The (001) surface of WRh3 (space group Pmmn) (9.5 Å film) was studied in HSEsol, where its electron work function equals 5.10 eV.

The (001) surface of IrInO4 (space group P2/c) (10.6 Å film) was studied in optB86b-vdW, where its electron work function equals 5.95 eV.